At the r²SCAN level, barium aluminate [R3, #146] shows a magnetic moment per atom of 0.00 Bohr magnetons per atom.
According to r²SCAN, Y2ON [P-6m2] has a volume per atom of 16.7 Å³ per atom.